Computed values

| Formula | Symmetry | System | Theory | Result |
|---|---|---|---|---|
| CaNiCl4 | I4/mcm | - | PBEsol+DMFT | max. long-lived d moment (PM state) 1.851 μ_B; max. d-shell μ_inst 1.891 μ_B |
| IrPtNi3Al5 intermetallic | P4mm, No. 99 | biaxial ε∥ = -1.2%, (001) plane | PBEsol+DMFT | max. long-lived d moment (PM state) 0.058 μ_B; max. d-shell μ_inst 0.943 μ_B; mass enhancement factor 1.104 |
| ruthenium copper oxide (RuCuO3) | R-3, No. 148 | - | PBEsol+DMFT | max. long-lived d moment (PM state) 0.897 μ_B; max. d-shell μ_inst 1.750 μ_B; mass enhancement factor 2.645 |
| LaNiAs2 | P4/nmm | - | PBEsol+DMFT | max. long-lived d moment (PM state) 0.115 μ_B; max. d-shell μ_inst 1.010 μ_B; mass enhancement factor 1.229 |
| HfFe2Al intermetallic | Fm-3m, No. 225 | -1% uniaxial deformation along [110] | PBEsol+DMFT | max. long-lived d moment (PM state) 0.455 μ_B; max. d-shell μ_inst 1.715 μ_B; mass enhancement factor 1.555 |
| manganese iron germanide (MnFeGe) | Pmmn, No. 59 | - | PBEsol+DMFT | max. long-lived d moment (PM state) 2.722 μ_B; max. d-shell μ_inst 3.084 μ_B |
| RbCrVCl6 | P-31c | +1% biaxial strain in the (0001) plane | PBEsol+DMFT | max. long-lived d moment (PM state) 3.004 μ_B; max. d-shell μ_inst 3.125 μ_B |
| cobalt iron aluminum silicide (Co8Fe4AlSi3) | Pm-3m, No. 221 | - | PBEsol+DMFT | max. long-lived d moment (PM state) 2.508 μ_B; max. d-shell μ_inst 2.721 μ_B |
| NbTa7 | P4/mmm | - | PBEsol+DMFT | max. long-lived d moment (PM state) 0.139 μ_B; max. d-shell μ_inst 1.732 μ_B; mass enhancement factor 1.015 |
| cobalt manganese fluoride (CoMnF6) | R-3, No. 148 | - | PBEsol+DMFT | max. long-lived d moment (PM state) 2.966 μ_B; max. d-shell μ_inst 3.080 μ_B |
| diiron silicide | P-3m1, No. 164 | uniaxially strained by +1.6% along [0001], zero transverse strain | PBEsol+DMFT | max. long-lived d moment (PM state) 2.316 μ_B; max. d-shell μ_inst 2.585 μ_B |
| iron cadmium germanide (Fe4Cd3Ge) | P4/mmm, No. 123 | - | PBEsol+DMFT | max. long-lived d moment (PM state) 2.325 μ_B; max. d-shell μ_inst 2.551 μ_B |